Computed values

Crystal  System  Functional  Remark  Result
a-HfO$_{2}$ (6.7 OH/nm²)  reaction C6H6O3P* + H* → PhPO3H2 at a full inhibitor layer of phenylphosphonic acid (bound by PhPO3H2 + OH* → PC6H5O3* + H* + H2O; 3.3 per nm²), supercell area of 1.19 nm²  rev-vdW-DF2//r2SCAN+rVV10  r2SCAN+rVV10 missed its lab check on layers' densities and losses; one patch of a glass that a learned potential made  reaction energy (to the separated products) 3.76 eV
clean Pt(111)  reaction MoCl5 → MoCl4* + Cl* at a full inhibitor layer of pyridine (bound by pyridine → C5H4N* + ½ H2; 4.2 per nm²), supercell area of 1.67 nm²  rev-vdW-DF2//r2SCAN+rVV10  not checked against measurements; the adsorbed precursor is ionized, so this holds only at about one per cell  activation barrier (from the adsorbed state) 1.26 eV
clean TiSi$_{2}$(001) with the C54 structure  reaction C4H10O3P* + H2 → BuPO3H2 + H* at a full inhibitor layer of butylphosphonic acid (bound by BuPO3H2 → PC4H10O3* + H*; 3.8 per nm²), supercell area of 1.57 nm²  r2SCAN+rVV10  this method missed its lab check on layers' densities and losses; the slab has a lower form  reaction energy (from the separated reactants to the adsorbed products) 0.68 eV; reaction energy (from the separated reactants to the separated products) 3.71 eV; reaction energy (from the separated reactants to the separated products, with the surface annealed) 3.11 eV; desorption energy of the gaseous product 3.04 eV
Si(100)-(2×1), with one H on each dimer atom, carrying the product of MoOCl4 → MoOCl3* + Cl* (opening one of the surface's Si-Si bonds)  H2 adsorbed, 1.18 nm² cell  transition-state theory on r2SCAN+rVV10  not checked against measurements; the precursor's own reaction is doubtful  log10 of the prefactor of molecular desorption in s⁻¹ (250 °C) 12.6; log10 of the rate constant of molecular desorption in s⁻¹ (250 °C) 13.0; log10 of the rate constant of molecular desorption in s⁻¹ (350 °C) 12.9; log10 of the rate constant of molecular desorption in s⁻¹ (450 °C) 12.9
clean W(110)  tetrakis(dimethylamido)hafnium adsorbed on a full inhibitor layer of butanethiol (bound by BuSH → C4H9S* + ½ H2; 6.1 per nm²), supercell area of 1.48 nm²  r2SCAN+rVV10  -  shortest distance from the molecule's H to an inhibitor's H 2.23 Å; height of the precursor's Hf above the undisturbed layer's top heavy atom 4.3 Å; net Bader charge of the adsorbed molecule 0.01 e
amorphous MoO3 with 4.1 OH per nm² (a model of molybdenum's native oxide)  reaction O-H* + Ru(tmm)(CO)3 → O-Ru(CO)3(tmm·H)* (Ru(tmm)(CO)3 = tricarbonyl(trimethylenemethane)ruthenium) at a full inhibitor layer of ethanol (bound by EtOH + OH* → C2H5O* + H2O; 3.4 per nm²), less one molecule per cell,, 1.46 nm² cell  rev-vdW-DF2//r2SCAN+rVV10  not checked against measurements; a higher saddle may lie on the way; a structure isn't fully relaxed; from a constrained structure, not a true saddle; one patch of a glass that a learned potential made  transition-state energy (relative to the separated reactants) 0.13 eV; activation barrier (from the adsorbed state) 0.69 eV; shift of the transition-state energy by the inhibitor (inhibited less uninhibited surface, each at its best site) -0.05 eV
clean Ru(0001)  reaction Ir(acac)3 → C15H20IrO6* + H* (by C-H scission; Ir(acac)3 = tris(acetylacetonato)iridium) at a full inhibitor layer of (dimethylamino)trimethylsilane (bound by SiMe3(NMe2) → SiC5H14N* + ½ H2; 1.9 per nm²), less one molecule per cell,, supercell area of 1.57 nm²  r2SCAN+rVV10  -  reacting C-H distance at the transition state 1.43 Å; reacting H-Ru distance at the transition state 1.72 Å; reacting C-Ru distance at the transition state 2.26 Å
methylated a-SiO$_{2}$ (SiOCH model) with 2.8 Si-CH$_{3}$ and 1.4 OH per nm²  reaction O-H* + Ir(MeCp)(chd) → O-Ir(chd)* + MeCpH (Ir(MeCp)(chd) = (1,3-cyclohexadiene)(methylcyclopentadienyl)iridium) at a full inhibitor layer of (dimethylamino)trimethylsilane (bound by SiMe3(NMe2) + H* → SiC3H9* + C2H7N; 0.7 per nm²), 1.45 nm² periodic slab, gas held at 10 Pa  transition-state theory on HSE06-D3(BJ)//r2SCAN+rVV10  not checked against measurements; one patch of a glass that a learned potential made; the slab may have a lower form; with estimated vibrations  Arrhenius activation energy of the reaction from the adsorbed state (250 °C) 1.91 eV; log10 of the rate constant of the reaction from the adsorbed state in s⁻¹ (250 °C) -5.2; log10 of the reverse rate constant in s⁻¹ (250 °C) 8.1; Arrhenius activation energy of desorption of the gaseous product (250 °C) 1.07 eV; log10 of the rate constant of desorption of the gaseous product in s⁻¹ (250 °C) 8.0; log10 of the reaction probability per collision (250 °C) -17.3
clean (100) surface of TiN  reaction [C2H5S]* + Ru(EtCp)2 → EtCp* + [C2H5S]Ru(EtCp) (Ru(EtCp)2 = bis(ethylcyclopentadienyl)ruthenium) at a full inhibitor layer of diethyl sulfide (bound by Et2S → C2H5S* + C2H5*; 2.2 per nm²), 1.78 nm² periodic slab, gas held at 10 Pa  transition-state theory on r2SCAN+rVV10  not checked against measurements; an unconfirmed saddle; with estimated vibrations  Arrhenius activation energy of the reaction from the adsorbed state (250 °C) 1.46 eV; log10 of the prefactor of the reaction from the adsorbed state in s⁻¹ (250 °C) 13.5; log10 of the rate constant of the reaction from the adsorbed state in s⁻¹ (250 °C) -0.6; log10 of the reverse rate constant in s⁻¹ (250 °C) 12.4; log10 of the forward rate per site in s⁻¹, ignoring the reverse reaction (250 °C) -7.8
a-Al$_{2}$O$_{3}$ (7.2 OH/nm²)  reaction O-[C4H12NSi]* + WF6 → O-WF5* + [C4H12NSi]F at a full inhibitor layer of bis(dimethylamino)dimethylsilane (bound by SiMe2(NMe2)2 + H* → SiC4H12N* + C2H7N; 1.8 per nm²), 1.11 nm² periodic slab, gas held at 10 Pa  transition-state theory on optB88-vdW//r2SCAN+rVV10  not checked against measurements; an unconfirmed saddle; one patch of a glass that a learned potential made; the slab has a lower form; with estimated vibrations  log10 of the rate constant of the reaction from the adsorbed state in s⁻¹ (400 °C) 1.1
amorphous WO$_{3}$ with 4.1 OH/nm² (model of the native oxide on W)  reaction C4H10O3P* + H2 → BuPO3H2 + H* at a full inhibitor layer of butylphosphonic acid (bound by BuPO3H2 + OH* → PC4H10O3* + H2O; 1.4 per nm²), supercell area of 1.46 nm²  r2SCAN+rVV10  this method missed its lab check on layers' densities and losses; a lower path may exist; one patch of a glass that a learned potential made  activation barrier (from the adsorbed state) 2.20 eV; transition-state energy (relative to the separated reactants) 2.11 eV
clean Mo(110)  reaction [C4H9S]* + Al(iBu)3 → iBu* + [C4H9S]Al(iBu)2 (Al(iBu)3 = triisobutylaluminium) at a full inhibitor layer of butanethiol (bound by BuSH → C4H9S* + ½ H2; 5.9 per nm²), 1.54 nm² periodic slab, gas held at 10 Pa  transition-state theory on optB88-vdW//r2SCAN+rVV10  not checked against measurements; an inhibitor lifts off the surface, over an unknown barrier; from a constrained structure, not a true saddle; with estimated vibrations  log10 of the rate constant of the reaction from the adsorbed state in s⁻¹ (250 °C) -46.3
Cu2O(100) with 5.6 bridging OH per nm² (a model of copper's native oxide), carrying the product of O-H* + MoO2(acac)2 → O-MoO2(acac)* + Hacac  H2 adsorbed, 1.43 nm² periodic slab, gas held at 10 Pa  transition-state theory on r2SCAN+rVV10  not checked against measurements; the precursor's own reaction is doubtful  log10 of the equilibrium fractional coverage by the intact molecule, ignoring reactions (250 °C) -7.8
disordered RuO2 layer on Ru(0001), with 3.8 OH per nm² (a model of ruthenium's native oxide)  reaction Ru(chd)(CO)3 → Ru(chd)(CO)2* + CO (Ru(chd)(CO)3 = tricarbonyl(1,3-cyclohexadiene)ruthenium), 1.57 nm² cell, gas at 10 Pa  transition-state theory on optB88-vdW//r2SCAN+rVV10  r2SCAN+rVV10 missed its lab check on sticking probabilities; a lower, reacted state exists; a structure isn't fully relaxed; its electronic state is in doubt; one patch of a glass that a learned potential made; other bonds change too; with estimated vibrations  log10 of the net rate per site in s⁻¹, ignoring competing reactions (150 °C) -1.7; log10 of the net rate per site in s⁻¹, ignoring competing reactions (250 °C) -1.0; log10 of the net rate per site in s⁻¹, ignoring competing reactions (350 °C) -1.1; log10 of the net rate per site in s⁻¹, ignoring competing reactions (450 °C) -1.2
clean Co(0001)  reaction Ru(acac)3 → Ru(acac)2* + acac* (Ru(acac)3 = tris(acetylacetonato)ruthenium), 1.47 nm² periodic slab, gas held at 10 Pa  transition-state theory on r2SCAN+rVV10  this method missed its lab check on sticking probabilities; crowded by its periodic images; from a constrained structure, not a true saddle; the adsorbed molecule has a nearly broken bond; the product can fall back, so it assumes a further step that takes 1 s; with estimated vibrations  log10 of the net rate per site in s⁻¹, ignoring competing reactions (150 °C) 4.1; log10 of the net rate per site in s⁻¹, ignoring competing reactions (250 °C) 4.0; log10 of the net rate per site in s⁻¹, ignoring competing reactions (350 °C) 3.9; log10 of the net rate per site in s⁻¹, ignoring competing reactions (450 °C) 3.4
Cl-covered Cu(100) (θ = 0.5 ML, fourfold hollow, c(2×2))  reaction Ru(tmm)(CO)3 → Ru(tmm)(CO)2* + CO* (and then CO leaves to the gas; Ru(tmm)(CO)3 = tricarbonyl(trimethylenemethane)ruthenium), 1.01 nm² periodic slab, gas held at 10 Pa  transition-state theory on r2SCAN+rVV10  this method missed its lab check on sticking probabilities; a higher saddle may lie on the way  Arrhenius activation energy of the reaction from the adsorbed state (250 °C) 2.16 eV; log10 of the prefactor of the reaction from the adsorbed state in s⁻¹ (250 °C) 13.1; log10 of the rate constant of the reaction from the adsorbed state in s⁻¹ (250 °C) -7.8; log10 of the reverse rate constant in s⁻¹ (250 °C) 6.0; log10 of the reaction probability per collision (250 °C) -21.1